Computed values

r²SCAN+rVV10 with HSE06 band edges gives interstitial In in CuInTe2 (space group I-42d) a (+2/+1) CTL above the VBM of 0.52 eV, a (+2/+1) CTL below the CBM of 0.50 eV, a (+1/-1) CTL above the VBM of 0.87 eV and a (+1/-1) CTL below the CBM of 0.15 eV.